- ordered W0.25Mo0.75Se2 (P-6m2), +1% strain along the [1-100] axis, no transverse cell relaxation: PBE+D3(BJ) strain energy 1.140 meV atom⁻¹, axial stress under uniaxial loading (tensile positive) 1.830 GPa